compound; symmetry; system; theory; result
tetragonal Rb2KNbO4; No. 121; -; r2SCAN; "lowest zone-centre optic mode frequency (negative when imaginary) 55.48 cm⁻¹; ε_∞ (isotropic average) 2.476; n_∞ (orientational average) 1.574; birefringence Δn (n_e − n_o) 0.025"
cubic ZrIr7; No. 225; -; PBEsol; "lowest zone-centre optic mode frequency (negative when imaginary) 102.4 cm⁻¹; electron-phonon coupling strength λ 0.382; mean free path of electrons at 300 K 8.733 nm"
Ag2ZnSiSTe3; Cm; on the lattice of Ag2CdSiSTe3; PET-OMAD-S (machine-learned potential); lowest zone-centre optic mode frequency (negative when imaginary) 35.72 cm⁻¹
tetragonal LaOs2Al2B; No. 123; -; PET-OMat-S (machine-learned potential); lowest zone-centre optic mode frequency (negative when imaginary) 76.17 cm⁻¹
tetragonal Sc2SbTe; No. 123; -; WC; lowest zone-centre optic mode frequency (negative when imaginary) 25.65 cm⁻¹
trigonal SrPbSO6; No. 149; -; PBEsol; "lowest zone-centre optic mode frequency (negative when imaginary) 66.04 cm⁻¹; ε_∞ (isotropic average) 4.299; n_∞ (orientational average) 2.074; birefringence Δn (n_e − n_o) -0.419"
tetragonal Ba2CaRuS6; No. 87; -; r2SCAN; lowest zone-centre optic mode frequency (negative when imaginary) -123.2 cm⁻¹
Cs3Au3P2; R-3m; -; PBEsol+D3; lowest zone-centre optic mode frequency (negative when imaginary) 41.51 cm⁻¹